First-principles data

With r²SCAN on HSE06 geometries, we obtain for Pd on Mg's site in MgO [Fm-3m] (charge -1, spin 1/2, about D4h symmetry, nucleus: Mg with 6 O at 1.92 to 2.13 Å, 4.3 Å from the atom with the most spin, mean of 2 alike) a ²⁵Mg quadrupolar coupling constant C_Q of -12.3 MHz and an atomic spin population (Voronoi partitioning) of -0.001 electrons.